Crystal; Space group; Method; Elastic constant C33 [GPa]; Elastic constant C44 [GPa]; Poisson's ratio (Hill average); Longitudinal speed of sound in a polycrystal [km/s]; Transverse speed of sound in a polycrystal [km/s]; Elastic Debye temperature [K]
Nb7Ni; R-3m; DFT-PBEsol; 257.3; 57.67; 0.369; 5.388; 2.458; 322.9